Simulation summary

rev-vdW-DF2//r2SCAN+rVV10 run on clean (100) surface of copper, MoCl5 adsorbed on a full inhibitor layer of (dimethylamino)trimethylsilane (bound by SiMe3(NMe2) → SiC5H14N* + ½ H2; 2.0 per nm²), less one molecule per cell,, simulation cell cross-section 1.01 nm² (remark: not checked against measurements) finished: molecular adsorption energy (negative if bound) = -3.43 eV
r2SCAN+rVV10 run on amorphous SiO2 with 4.1 OH per nm², reaction [C2H3O2]* + CoCp(CO)2 → [C2H3O2]Co(C5H5)(CO)* + CO (CoCp(CO)2 = dicarbonyl(cyclopentadienyl)cobalt) at a full inhibitor layer of acetic acid (bound by AcOH + OH* → C2H3O2* + H2O; 3.4 per nm²), 1.45 nm² cell (remark: an unconfirmed saddle; one patch of a glass that a learned potential made; the slab has a lower form) finished: reacting Co-O distance at the transition state = 1.98 Å, reacting Co-C distance at the transition state = 2.41 Å
rev-vdW-DF2//r2SCAN+rVV10 run on TiN (100), bare, reaction [CH3O]* + Mo(CO)6 → [CH3O]Mo(CO)5* + CO at a full inhibitor layer of trimethoxy(phenyl)silane (bound by SiPh(OMe)3 → SiC8H11O2* + CH3O*; 1.1 per nm²), simulation cell cross-section 1.78 nm² (remark: not checked against measurements; an unconfirmed saddle) finished: transition-state energy (relative to the separated reactants) = 0.84 eV, activation barrier (from the adsorbed state) = 1.64 eV
optB88-vdW//r2SCAN+rVV10 run on amorphous HfO2 surface with an OH density of 6.7 nm⁻², reaction O-[C4H12NSi]* + Hf(OiPr)4 → O-Hf(OiPr)3* + [C4H12NSi]OiPr (Hf(OiPr)4 = tetraisopropoxohafnium) at a full inhibitor layer of bis(dimethylamino)dimethylsilane (bound by SiMe2(NMe2)2 + H* → SiC4H12N* + C2H7N; 1.7 per nm²), simulation cell cross-section 1.19 nm² (remark: not checked against measurements; one patch of a glass that a learned potential made) finished: transition-state energy (relative to the separated reactants) = 0.65 eV, reaction energy (from the separated reactants to the adsorbed products) = -1.30 eV, reaction energy (from the separated reactants to the separated products) = -0.38 eV
optB88-vdW//r2SCAN+rVV10 run on bare W(110), MoO2Br2 adsorbed, 1.13 nm² cell (remark: not checked against measurements; a lower, reacted state exists) finished: molecular adsorption energy (negative if bound) = -4.94 eV
transition-state theory on rev-vdW-DF2//r2SCAN+rVV10 run on H-covered Ru(0001) (1 ML, fcc sites), MoOCl4 adsorbed, 1.01 nm² slab cell, gas phase at 10 Pa (remark: not checked against measurements; another reaction may be faster; crowded by its periodic images; the adsorbed molecule is an ion) finished: log10 of the equilibrium fractional coverage by the intact molecule, ignoring reactions (250 °C) = -5.6